Simulation summary

FeMo2Te4 [P1] / r²SCAN+rVV10 / net magnetic moment: 0.0 μB/atom
AgAl5 [P4/mmm] / r2SCAN / reflectance (450 nm): 88 % / reflectance (550 nm): 84 % / reflectance (633 nm): 82 % / reflectance (650 nm): 81 %
InMgPdPt [F-43m] / r2SCAN / electrons per atom (filled shells, In 5p): 2.5 / band centre from the Fermi level (filled shells, In 5p): -3.72 eV
LaMg11Pd [C2/m] / r2SCAN / nearest neighbours (Mg–Pd): 2.80 Å / nearest neighbours (Mg–Mg): 2.84 Å / nearest neighbours (La–Mg): 3.56 Å
Ag3F7Mg [C2/m] / r2SCAN / nearest neighbours (Mg–F): 1.98 Å / nearest neighbours (Ag–F): 2.08 Å
Ag2MgSr2 [C2/m] / r2SCAN / bulk modulus: 30 GPa
Li5O5Pt [C2/m] / r2SCAN / Curie temperature: 138 K / mean field temperature: 336 K / Curie Weiss temperature: 336 K / magnon bandwidth: 382 meV
C18H12CuIN6S2 [P-1] / r²SCAN+rVV10 / field gradient Vzz (Cu): -5.25 ×10²¹ V/m² / field gradient's asymmetry (Cu): 0.17 / quadrupole coupling size (Cu): 27.9 MHz / highest NQR line (Cu): 14.0 MHz / field gradient Vzz (I): 27.1 ×10²¹ V/m² / field gradient's asymmetry (I): 0.57
AcB4Mo3O12 [R32] / r²SCAN+U shifted to the HSE06 gap / refractive index at 589 nm (across c): 2.02 / refractive index at 589 nm (along c): 1.94
AcBrClH [R3m] / r²SCAN+rVV10 shifted to the HSE06 gap / refractive index at 589 nm (across c): 1.99 / refractive index at 589 nm (along c): 1.89
In2ScTi [P4/mmm] / r2SCAN / states at the Fermi level: 0.25 per eV per atom
Mg3FePt4 [P4/mmm] / r2SCAN / states at the Fermi level per eV per atom of its element (Fe 3d): 0.68 / states at the Fermi level per eV per atom of its element (Pt 5d): 0.17